Simulation summary

C3Nb2Ta in Amm2
functional: optB88-vdW
volume: 11.7 Å³ per atom

Li2MnO8V3 in R3m, 4 GPa
functional: PBE
volume: 10.0 Å³ per atom

VSeTe, sheet
functional: PW91
net magnetization: 0.33 μB/atom

Cu6GaPb in Pmm2, uniaxial [100] strain of -3%
functional: optB88-vdW
volume: 14.4 Å³ per atom

Mo2SSe2Te, 2D sheet
functional: HSEsol
remark: doubtful
work function: 5.25 eV

CrHfN3Zr in I4mm, in the unit cell of HfZrTiN3
functional: PBEsol
DOS within ~0.2 eV of EF: 0.356 states/eV per atom
degree of spin polarisation around EF: 7.28 %
maximum local spin moment: 2.544 Bohr magnetons
intraband plasma frequency ωp (isotropic average): 5.957 eV
ħω_p,ab: 6.916 eV
ħω_p,c: 3.286 eV

AlB2N3 in P6_3mc
functional: LDA
lowest zone-centre optic mode frequency (negative when imaginary): 122.1 cm-1
mean electronic dielectric constant ε∞: 4.837

Li4NaF5 in I4/mmm, +1.12% shear strain between [001] and [100]
functional: vdW-DF-cx
effective mass of electrons: 0.79 m₀

WTiC2 in P-6m2
functional: PBEsol
remark: doubtful
DOS within ~0.2 eV of EF: 0.385 states/eV per atom

B2 PdTi in Pm-3m
functional: WC
DOS within ~0.2 eV of EF: 1.562 states/eV per atom
mean Fermi velocity ⟨vF⟩: 3.556 10⁵ m/s

B2 RuZr in Pm-3m
functional: PBE
remark: doubtful
mean Fermi velocity ⟨vF⟩: 6.368 10⁵ m/s

AlCu2GaO4 in P-3m1, biaxial ε∥ = -2%, (0001) plane
functional: PBEsol
remark: doubtful
hole effective mass (harmonic mean over directions): 4.126 m₀